Task: estimate the r2SCAN+rVV10 result for planar-constrained hexagonal h-ZnO with 25% of the cations replaced by Be (epitaxial constraint: wurtzite-phase (0001), biaxial strain +2%, single quasirandom configuration, Zn36Be12O48).
Answer: ECN of Zn 3.6, average bond length lav of Zn 1.939 Å, ECN of Be 3.0, average bond length lav of Be 1.590 Å, ECN of O 2.7 and average bond length lav of O 1.767 Å

Task: estimate the r2SCAN+rVV10 result for silicon-doped, cation-deficient ZnO, hexagonal BN-like polymorph with planarity enforced, 4.17% dopant and 4.17% compensating vacancies on cation sites (fully relaxed, single Zn44Si2O48 SQS).
Answer: ECN of Zn 4.4, average bond length lav of Zn 2.016 Å, ECN of Si 4.0, average bond length lav of Si 1.693 Å, ECN of O 4.0 and average bond length lav of O 1.981 Å